Simulation summary

We ran LDA on a neutral Y interstitial in Y2ScGaN4 (C2/m) (32-atom cell, from the pure elements) (remark: doubtful: it includes the strain energy of another functional's geometry) and found that its defect formation enthalpy ΔH<sub>f</sub> is 1.61 eV.
We ran r2SCAN on a neutral native Ge interstitial in ZrGe (Cmcm) (Zr-rich environment, 24 atoms per supercell) and found that its defect formation enthalpy ΔH<sub>f</sub> is 6.15 eV.
When a neutral vacancy on the Hf sublattice (site 1 of 2) in Hf<sub>3</sub>Ta<sub>2</sub>C<sub>5</sub> (C2/m) (30-atom cell, μ<sub>i</sub> = μ<sub>i</sub>(pure element)) is calculated with PBEsol, the defect formation enthalpy ΔH<sub>f</sub> is 6.75 eV.
We ran PBEsol on a neutral vacancy on the Si sublattice in CeMo<sub>2</sub>CSi<sub>2</sub> (P4/mmm) (24-atom cell, μ<sub>i</sub> = μ<sub>i</sub>(pure element)) and found that its defect formation enthalpy ΔH<sub>f</sub> is 2.61 eV.
When a neutral vacancy on the Mg sublattice (next to 12 Mg) in CaMg<sub>14</sub>Hf (P-6m2) (32-atom cell, μ<sub>i</sub> = μ<sub>i</sub>(pure element)) is calculated with r2SCAN, the defect formation enthalpy ΔH<sub>f</sub> is 0.91 eV.
When a neutral vacancy on the Au sublattice in IrAu<sub>2</sub>Zn<sub>5</sub> (C2/m) (32-atom cell, μ<sub>i</sub> = μ<sub>i</sub>(pure element)) is calculated with r2SCAN, the defect formation enthalpy ΔH<sub>f</sub> is 0.43 eV.
We ran PET-OMat-S (machine-learned potential) on a neutral Fe-on-Ni antisite (site 3 of 3) in Fe<sub>3</sub>CoPtNi<sub>3</sub> (Fmmm) (32-atom cell, μ<sub>i</sub> = μ<sub>i</sub>(pure element)) and found that its defect formation enthalpy ΔH<sub>f</sub> is 0.28 eV.
We ran r2SCAN on a neutral Sr-on-Hf antisite in SrHfO3 (R-3c) (40-atom cell, from the pure elements) (remark: doubtful) and found that its defect formation enthalpy ΔH<sub>f</sub> is 9.63 eV.
When a neutral Cd vacancy (site 1 of 3) in Mg2Cd3Se2Te3 (Imm2) (30-atom cell, from the pure elements) is calculated with r2SCAN+D3(BJ) (remark: doubtful: it includes the strain energy of another functional's geometry), the defect formation enthalpy ΔH<sub>f</sub> is 3.54 eV.
When a neutral vacancy on the Se sublattice (next to 1 Cd, 1 Mg and 2 Zn) in MgCd<sub>2</sub>ZnSe<sub>4</sub> (Pm) (32-atom cell, μ<sub>i</sub> = μ<sub>i</sub>(pure element)) is calculated with HSE06, the defect formation enthalpy ΔH<sub>f</sub> is 3.57 eV.
We ran HSE06 on a neutral vacancy on the Pt sublattice (site 4 of 4) in Ca<sub>2</sub>HfPt<sub>7</sub>P<sub>3</sub> (I-4m2) (26-atom cell, μ<sub>i</sub> = μ<sub>i</sub>(pure element)) (remark: doubtful: it includes the strain energy of another functional's geometry) and found that its defect formation enthalpy ΔH<sub>f</sub> is 1.97 eV.
We ran HSE06 on a neutral As-on-Se antisite in Y8As4PSe3 (R-3m) (32-atom cell, from the pure elements) (remark: doubtful: it includes the strain energy of another functional's geometry) and found that its defect formation enthalpy ΔH<sub>f</sub> is 0.46 eV.
We ran r2SCAN+D3(BJ) on Vac_Cs⁰ in orthorhombic CsBiNb₂O₇ (Pmc2₁) (44-atom cell, from the pure elements) and found that its defect formation enthalpy ΔH<sub>f</sub> is 5.65 eV.
When a neutral vacancy on the Cu sublattice (site 2 of 2) in Cu<sub>3</sub>AlS<sub>4</sub> (I-42m) (40-atom cell, μ<sub>i</sub> = μ<sub>i</sub>(pure element)) is calculated with LDA (remark: doubtful: it includes the strain energy of another functional's geometry), the defect formation enthalpy ΔH<sub>f</sub> is 1.94 eV.
When a neutral Ga interstitial in LaIr2GaGe (P4/nmm) (30-atom cell, from the pure elements) is calculated with r2SCAN, the defect formation enthalpy ΔH<sub>f</sub> is 2.87 eV.
When a neutral Hg-on-Ag antisite (site 1 of 2) in Ag2HgI4 (I-4) (35-atom cell, from the pure elements) is calculated with HSE06 (remark: doubtful: it includes the strain energy of another functional's geometry), the defect formation enthalpy ΔH<sub>f</sub> is 1.10 eV.